First-principles data

At the PBEsol on HSE06 geometries level, Zr on Y's site in cubic Y2O3 [Ia-3] (charge 0, spin 1/2, on the Y site with 6 O at a mean 2.28 Å, about C3 symmetry, nucleus: Y with 6 O at 2.25 to 2.33 Å, 3.52 Å from the atom with the most spin, mean of 3 alike) (remark: hardly checked against measurements for such a metal; the isotropic part lacks core polarization) shows an isotropic ⁸⁹Y hyperfine coupling a of -6.36 MHz and an axial ⁸⁹Y hyperfine coupling b (A∥ = a + 2b) of 0.10 MHz.